Computed values

When a two-dimensional (2D) nanosheet of trigonal Zr3S5Te [P31m] (1 layer thick) is calculated with r²SCAN+D3(BJ), the formation energy is -1.66 eV per atom.
When the neutral Zr_{Hf} defect in trigonal HfZr2S4Se2 [P-3m1] (63-atom simulation cell, with respect to the elemental phases) is calculated with DFT (LDA) (remark: doubtful: it includes the strain energy of another functional's geometry), the formation energy is 0.01 eV.